First-principles data

## Hf1 S3 (space group P2_1/m, #11)
r2SCAN+D4 results
E_f: -1.39 eV atom⁻¹

## B2 Fe2 Tm1 (space group I4/mmm, #139)
r2SCAN results
E_f: -0.41 eV atom⁻¹

## ordered BiTe0.5S2.5 (space group Pmmn, #59)
r2SCAN+rVV10 results
E_f: -0.20 eV atom⁻¹

## La1 Pt2 Si2 (space group I4/mmm, #139)
r2SCAN results
E_f: -1.09 eV atom⁻¹

## Ag2 Cu1 Sc4 (space group I4/mmm, #139)
r2SCAN results
E_f: -0.22 eV atom⁻¹

## Cu3 Nb2 O8 (space group P-1, #2)
HSE06 results
E_f: -1.81 eV atom⁻¹

## Na2Ca2(CO3)3 (space group Amm2)
r2SCAN results
E_f: -2.24 eV atom⁻¹

## In16 Sn1 Ti47 (space group Cm, #8)
r2SCAN results
E_f: -0.19 eV atom⁻¹

## Mg1 Ni3 (space group Pm-3m, #221)
r2SCAN+rVV10 results
E_f: -0.01 eV atom⁻¹

## Au1 O2 Sc1 (space group R-3m, #166)
r2SCAN results
E_f: -2.43 eV atom⁻¹

## Al10 Ge2 O19 (space group Cmc2_1, #36)
HSE06 results
E_f: -2.83 eV atom⁻¹

## Fe64 Rh1 Si63 (space group Pm-3m, #221)
r2SCAN results
E_f: -0.26 eV atom⁻¹

## Co1 Ta1 V1 (space group Amm2, #38)
r2SCAN results
E_f: -0.16 eV atom⁻¹

## As1 Bi1 Ca2 O6 (space group Cmc2_1, #36)
r2SCAN0 results
E_f: -2.30 eV atom⁻¹

## Mn3Co4Ga (space group I4/mmm)
r2SCAN results
E_f: -0.16 eV atom⁻¹

## O3 Sr2 Zn1 (space group C2/c, #15)
HSE06 results
E_f: -2.34 eV atom⁻¹

## double perovskite NiMnSc2O6
r2SCAN+U results
E_f: -2.78 eV atom⁻¹

## In2 La1 Ni3 (space group P-62m, #189)
r2SCAN results
E_f: -0.34 eV atom⁻¹

## K2 O3 Zn2 (space group P2_1/c, #14)
r2SCAN results
E_f: -1.55 eV atom⁻¹

## pyrochlore Tm2V2O7
r2SCAN results
E_f: -3.30 eV atom⁻¹

## Al1 Cu2 Ga1 Se4 (space group P222_1, #17)
r2SCAN results
E_f: -0.66 eV atom⁻¹

## Nd1 Sb1 Se1 (space group P4/nmm, #129)
r2SCAN+rVV10 results
E_f: -1.65 eV atom⁻¹

## Co7 Sb1 Si16 (space group Fm-3m, #225)
r2SCAN results
E_f: -0.23 eV atom⁻¹

## Ca1 Cu4 Si4 Y1 (space group P4/mmm, #123)
PBEsol results
E_f: -0.56 eV atom⁻¹